First-principles data

Formula	Symmetry	Theory	Result	observed
trigonal MnTiN2	P3m1	LDA+U	spin-spiral rotation angle per unit length (generalized Bloch theorem) 787 ° per nm	-
rhombohedral GdRhF6	R-3	r2SCAN+rVV10	density 5.53 g cm⁻³; formation energy with respect to competing phases 103 meV atom⁻¹; cohesive energy 4.98 eV per atom	-
orthorhombic LaMnO3 (lanthanum manganite)	Pnma	r2SCAN+rVV10	largest atom-resolved magnetic moment 3.38 Bohr magnetons; μ_0M_s 0.78 T; absolute value of the spin polarization at E_F 100 %; energy gain of the FM state over the most stable alternative spin configuration 59 meV per magnetic atom	ordered moment 3.7 μB (orthorhombic, for Mn, 4.2 K)
tetragonal LiCa2Si2	P4/mbm	r2SCAN meta-GGA	net spin moment 0.0 μB per atom	-